Computed values

Formula & Symmetry & Case & Method & Density of states within about 0.2 eV of the Fermi level [states/eV per atom] \\
\hline
fluorite-type PtSn$_{2}$ & - & (311) slab, 3.9 Å thick & DFT (r2SCAN) & 0.622 \\
CaGa$_{3}$Ru$_{2}$ & Cmcm, orthorhombic & (110) slab, 18.1 Å thick & mTASK & 0.513 \\